Calculated properties

[PBEsol on rescaled r²SCAN geometries] Ir in Fm-3m, cubic, cleavage through a sheet of S on Ir sites in the (111) plane, 3.91 S per nm² or 1 per 4 primitive cells of the plane, neutral cell, cut between atomic planes 2.22 Å apart (remark: not checked against measurements): relaxed work of separation (both faces together) = 3.93 J/m²